When Sn diffusion along the coincidence interface of Rh(111) with Al-terminated α-Al2O3(0001) (matched at 3:1 surface cells, rotated by 30°, Al2O3 strained by -2.2% and -2.2%) is calculated with DFT-r2SCAN (remark: this method missed its lab check; an idealized interface; the cell's two interfaces act on each other across the thin layer), the energy of the substitutional Sn above the most stable state of Sn there is 0.00 eV.